DFT results

compound & symmetry & system & theory & excess energy per unit surface area vs. the bulk and free H$_{2}$ molecules [J m-2] \\
\hline
ordered Si$_{0.5}$Ge$_{0.5}$(100) surface & Pmna & slab thickness 7.9 Å, H-passivated & DFT (PBE) & 0.224 \\
hexagonal-diamond Ge & P63/mmc & (11-20) surface, 4.1 Å film, hydrogen-capped & SevenNet-l3i5 (machine-learned potential) & 0.393 \\
zinc-blende SiC(110) surface & - & slab thickness 4.6 Å, H-passivated & PET-OMat-S (machine-learned potential) & -0.203 \\
c-Si(001) surface & - & slab thickness 5.4 Å, H-passivated & AM05 & 0.460 \\